compound & space group & case & method & remark & result \\
\hline
a-SiO2 (1 OH per 6 Si, Si36O75H6 supercell) & - & one Ne atom, TS, bottleneck of a single cell, ring of 7 Si + 7 O, center 2.01 Å from nearest unperturbed host atom, min. contact Ne–H 2.16 Å & r²SCAN+rVV10 & the glass is a bond-switching model & highest harmonic normal-mode frequency of the gas species with the glass network fixed 290 1/cm; ω_harm of the guest (2nd highest mode, fixed host) 210 1/cm \\
4H-SiC(11-20) surface covered with nitrided SiO2 & - & C atom (bonded to 4 Si at 1.88 to 1.89 Å; 6.8 Å into the 4H-SiC from the interface) in a stack & HSE06 & one small model of the interface & C IAO charge (ground state) -1.06 e \\
NH2⁺ formation by elimination of neutral Ir(NH2) from gas-phase Ir(NH2)2⁺ & - & - & ωB97M-V//ωB97X-D3(BJ) & not checked against measurements; a ground state's spin is unsure & dissociation energy (T = 0 K) 6.67 eV \\
diamond cubic Si & Fd-3m & Al on Si's site next to S on Si's site, charge 0, spin 1/2, about Cs symmetry, nucleus: Si with 1 S at 2.30 Å and 3 Si at 2.34 to 2.38 Å, 4.16 Å from the atom with the most spin, mean of 2 alike & r²SCAN on HSE06 geometries & the isotropic part lacks core polarization & A_iso(²⁹Si) -7.65 MHz; ²⁹Si anisotropic hyperfine parameter b (with A∥ = a + 2b) -4.21 MHz \\
bare ruthenium(0001) & - & reaction HfCl4 → HfCl4* (between the inhibitors) at a full inhibitor layer of ethanol (bound by EtOH → C2H5O* + ½ H2; 5.7 per nm²), A = 1.57 nm² per cell & optB88-vdW//r²SCAN+rVV10 & not checked against measurements; the inhibitors move aside, over an unknown barrier; the top may be a constrained point on the way into the layer & transition-state energy relative to the separated reactants -0.22 eV; energy barrier with respect to the adsorbed state 0.10 eV \\
zinc-blende SiGe & F-43m & point defect Zn_i, ordered alloy, total magnetic moment 1 μB for q = +1 and 0 μB for q = 0 & r2SCAN & such values missed their lab check & emission bandwidth at 0 K for electron capture by a center of charge +1 0.05 eV; emission FWHM at 0 K for hole capture in charge state 0 0.05 eV \\
In-substituted wurtzite AlN (8.33% of all cation sites) with neighboring c-plane cation layers filled one by one & - & no applied stress, Al44In4N48 supercell, polarity inversion in 48 f.u. via the lowest-energy unconstrained route found & r²SCAN+rVV10 & - & cell volume per cation at the saddle point 21.93 Å^3; lattice parameter ratio c/a of the transition-state structure 1.621; calculated Eg (at the transition state) 3.55 eV \\
adlayer of SiH on the Si-terminated (110) surface of Mo5Si3 & - & in-plane cell area 1.01 nm² & optB88-vdW//rev-vdW-DF2 & not checked against measurements & E_f per adsorbate at 1.0 nm⁻² (average, referenced to SiH4(g) and H2(g)) -0.45 eV; E_f per adsorbate at 6.0 nm⁻² (average, referenced to SiH4(g) and H2(g)) -0.43 eV; E_f per adsorbate at 8.0 nm⁻² (average, referenced to SiH4(g) and H2(g)) -0.35 eV; E_f per adsorbate at 9.9 nm⁻² (average, referenced to SiH4(g) and H2(g)) -0.25 eV; E_f per adsorbate at 10.9 nm⁻² (average, referenced to SiH4(g) and H2(g)) -0.22 eV; E_f per adsorbate at 11.9 nm⁻² (average, referenced to SiH4(g) and H2(g)) -0.13 eV \\
amorphous In-Ga-O with In:Ga = 1:1 & - & O atom (bonded to 3 In and 1 Ga; to 2 In and 1 Ga without the defect; 3.92 Å from the defect) at an O vacancy (charge +2; the missing O was bonded to 2 In and 1 Ga; nearest metals In at 2.1 Å, In at 2.4 Å, Ga at 2.6 Å, Ga at 3.6 Å and In at 3.7 Å) & r2SCAN & not checked against measurements; a learned potential made the glass; includes a lasting rearrangement of the glass; without the cell's charged background, about 0.2 eV higher per unit of positive charge; with the core hole its sign may differ & initial-state O 1s core-level binding energy shift relative to the O average in the defect-free film -0.35 eV; O 1s binding energy shift in the initial-state approximation, relative to the same atom without the defect -0.06 eV \\
PhSH adsorbed on 4H-SiC(0001), with one OH on each top Si atom & - & associative (non-dissociative) adsorption at 1.02 nm⁻² & RPBE-D3//r²SCAN+rVV10 & not checked against measurements; an idealized termination & adsorbate binding energy Eb (more negative = stronger binding) -0.54 eV \\
surface reaction MoO(OH)* + H* ⟶ MoO* + H2O* on the Mo(111) slab & - & - & harmonic transition-state theory on optB88-vdW//rev-vdW-DF2 & the same calculation in rev-vdW-DF2 missed its lab check on barriers; the saddle is only one stage's, and another may be higher; DFT didn't follow the whole path & log10 of the forward rate constant in s⁻¹ at 200 °C, per site at unit coverages -7.6; log10 of the forward rate constant in s⁻¹ at 300 °C, per site at unit coverages -3.9; log10 of the forward rate constant in s⁻¹ at 400 °C, per site at unit coverages -1.4; log10 of the site-normalized backward rate constant in s⁻¹ at unit coverages, 300 °C 8.8 \\
the gas-phase reaction CHCCHCCF2 → CHCCCCF2 + H & - & - & RPBE//PBE0-D3(BJ) & - & 298 K enthalpy of reaction 299.3 kJ mol⁻¹ \\
wurtzite GaN doped with 33.3% Lu on the cation sites & - & (0001) film, equibiaxial strain -1%, one SQS realization, cell contents Ga32Lu16N48 & PBEsol & not checked against measurements & static dielectric tensor component ε11 = ε22 at constant strain (3 ∥ c) 10.84; static dielectric tensor component ε33 at fixed strain 12.99 \\
the gas-phase protolysis Ru(C2H5)Cp(CO)2 + HCl → Ru(C2H5)Cl(CO)2 + CpH & - & - & PBE0-D3(BJ)//ωB97X-D3(BJ) (ωB97X-V for some structures) & the same calculation in ωB97M-V missed its lab check on activation energies; part of the path wasn't followed, so the barrier may be higher; a lower saddle may exist & activation enthalpy ΔH‡ at 298 K for the singlet pathway from isolated reactants 109.5 kJ mol⁻¹ \\
B-Nb2O5 & C2/c & Ru on Nb's site & HSE06 & - & r_min(Ru–O), charge state q = +3 1.68 Å; off-center distance of the Ru dopant, charge state +3 0.21 Å; r_min(Ru–O), charge state q = +2 1.72 Å; off-center distance of the Ru dopant, charge state +2 0.15 Å; r_min(Ru–O), charge state q = +1 1.70 Å; off-center distance of the Ru dopant, charge state +1 0.13 Å \\
Rh & Fm-3m & Zr on Rh's site at the top of the slip by 1/6[11-2] on (111) & r2SCAN & - & Bader charge of Zr at the site nearest the fault plane 1.72 e; shortest interatomic distance from Zr at the site adjacent to the fault plane (closest site) 2.663 Å; net atomic charge of Zr from Bader analysis, far from the fault 1.72 e; distance between Zr and its closest neighboring atom, far from the fault 2.71 Å; relaxation volume far from the fault 6.2 Å^3 \\
amorphous phase of In-Ga-Zn-O with 5:1:3 cation stoichiometry & - & O atom (bonded to 3 In; 2.90 Å from the defect) at interstitial H (charge +1; as a hydroxyl; nearest metals Zn at 2.4 Å, In at 2.7 Å, In at 2.9 Å, In at 2.9 Å and In at 2.9 Å) & LAK on r²SCAN geometries & such values missed their lab check; a learned potential made the glass; includes a lasting rearrangement of the glass & ¹⁷O C_Q 5.22 MHz \\
initially bare (110) surface of rutile TiO2 after exchanging 7.8 oxygen atoms per square nanometer for 2 fluorine atoms apiece & - & reaction O(surface) + F2(g) → 2 F(surface) + 1/2 O2(g), surface area of 1.15 nm² per cell & rev-vdW-DF2//r²SCAN+rVV10 & not checked against measurements; a rebuilt layer, which a real surface needn't reach; sensitive to the slab's thickness & average ΔE of reaction over the coverage range from zero to the present coverage -4.21 eV \\
CH on S's site in free-standing monolayer 2H-WS2 & - & - & rev-vdW-DF2 & a carrier spreads over the cell; such values missed their lab check & E(-1/0) - E_VBM 0.49 eV; E_CBM - E(-1/0) 1.38 eV; (0/-1) charge transition level relative to the vacuum level -5.44 eV \\
gas-phase reaction RhH(CO)4 → Rh(CO)4 + H & - & - & CCSD(T)//PBE0-D3(BJ) & not checked against measurements & 298 K enthalpy of reaction 296.3 kJ mol⁻¹ \\
wurtzite Al0.83Sc0.17N doped with 8.33% Y on the cation sites & - & cell relaxed to zero stress, single Al36Sc8Y4N48 SQS, lowest-energy polarization inversion path found with no imposed uniformity, 48 f.u. & HSE06 on r²SCAN+rVV10 geometries & not checked against measurements & ferroelectric switching barrier 58.7 meV per formula unit \\
gas-phase dissociative ionization e⁻ + CoCp(CO)2 → CoCp(CO) + CO⁺ + 2 e⁻ & - & - & PBE0-D3(BJ)//ωB97X-D3(BJ) & not checked against measurements; the double hybrid and the other functionals disagree & thermochemical threshold Eth(0 K) 15.33 eV \\
α-quartz SiO2 & P3_221 & nearest-neighbor Ga_Si–H_i pair, total magnetization (μB): 0 for q = 0, 1 for q = -1 & HSE06 & it has rearranged away from the named sites; one charge is never the lowest (negative U); one vibration describes it poorly; from an extrapolated curve; such values missed their lab check & Huang–Rhys factor in charge state -1, starting from the geometry of charge state 0 81 \\
the reaction SiCl2* → SiCl* + Cl* on Si-terminated PtSi(011) (axes b < a < c) & - & - & harmonic transition-state theory on RPBE//rev-vdW-DF2 & - & 200 °C forward rate constant, log10(k/s⁻¹) 7.9; 300 °C forward rate constant, log10(k/s⁻¹) 8.7; 400 °C forward rate constant, log10(k/s⁻¹) 9.3; log10 of the site-normalized backward rate constant in s⁻¹ at unit coverages, 300 °C 4.0; log10 of the reactive sticking coefficient at 300 °C 0.0 \\
amorphous Ta2O5 with 4.7 OH per nm² & - & HfCl4 adsorbed, 1.27 nm² cell, gas at 10 Pa & transition-state theory on r²SCAN+rVV10 & not checked against measurements; one patch of a glass that a learned potential made; the slab has a lower form & base-10 logarithm of the equilibrium fractional coverage of the intact adsorbate at 250 °C, without reactions 0.0 \\
an isolated pair of neutral Kr and Ru atoms & - & lowest electronic state found, relative to the separate atoms & scalar-relativistic PBE0 & not checked against measurements & interaction energy ΔE_int at 0.3 Å 9723.1 eV; interaction energy ΔE_int at 0.4 Å 4604.2 eV; interaction energy ΔE_int at 0.45 Å 3296.0 eV; interaction energy ΔE_int at 0.5 Å 2347.6 eV; interaction energy ΔE_int at 0.6 Å 1284.8 eV; interaction energy ΔE_int at 0.7 Å 766.3 eV \\
the aqueous cleavage of the Si-C bond of Si(OH)F2-CH2SiH3 (a cluster model of SiC or SiCO) by OH⁻ & - & 3 further explicit waters, etchant at 1 mol/L, associative path & PBE0-D3(BJ)/SMD//B3LYP-D4 & this method missed its lab check; the change with temperature is unreliable & log10 of the Eyring rate constant per bond (s⁻¹) at 80 °C and 1 M etchant -4.9 \\
surface reaction CHOH_ads → CH_ads + OH_ads on NiSi2(111), Si termination & - & - & RPBE//rev-vdW-DF2 & not checked against measurements & ΔE of reaction with adsorbates at infinite separation -1.22 eV \\
amorphous InGaZnO4 of low density (5.24 g/cm³) & - & O atom (bonded to 1 In, 2 Ga and 1 Zn; 2.98 Å from the defect) at an O vacancy (charge 0; the missing O was bonded to 1 In, 1 Ga and 1 Zn; nearest metals Ga at 1.5 Å, In at 1.9 Å, Zn at 3.0 Å, Zn at 3.4 Å and Zn at 3.7 Å) & r2SCAN & not checked against measurements; a learned potential made the glass; with the core hole its sign may differ & initial-state O 1s core-level binding energy shift relative to the O average in the defect-free film 0.34 eV; O 1s binding energy shift in the initial-state approximation, relative to the same atom without the defect -0.13 eV \\
CO-loss channel giving rearranged [Mo(CO)(PH3)]⁻ in gas-phase DEA to Mo(CO)2(PH3) & - & - & r²SCAN-D4//ωB97X-D3(BJ) & not checked against measurements & thermochemical threshold Eth(0 K) 0.48 eV \\
Mo-terminated A15 Mo3Al(001) / 4 atomic planes of hcp Ru(0001) / Mo-terminated A15 Mo3Al(001) junction & - & written from the bottom layer up, lattice-matched with 4:15:4 surface cells, strains up to 2.3%, close-packed rows misoriented by 14° at the lower interface and 14° at the upper & r²SCAN + Landauer transport & this method missed its lab check on sharp joins of pure metals; an idealized interface; a layer is distorted or partly rebuilt; it has moments that may be an artifact; a lower structure may exist & specific resistance 3.46 fΩ m²; 1 − T̄ (T̄ = mean electron transmission probability) 65.7 %; specific Landauer conductance (per unit area) 0.1897 ×10¹⁵ S/m² \\
an extra Ti atom in amorphous Ta4N5 & - & relaxed from the largest voids, mean over sites & r2SCAN & not checked against measurements; a learned potential made the glass & formation energy in the Ti-rich limit (bulk Ti reference) -1.72 eV \\